Simulation summary

According to r2SCAN, Ta substituting for Al at the Σ5 (310)[001] symmetric tilt grain boundary in CsCl-type RuAl (1.18 solute atoms per nm²) (remark: not checked against measurements; the solute's site lies off the boundary plane) has a segregation energy from the same sort of site in bulk RuAl (negative if bound) (most stable site) of 0.32 eV.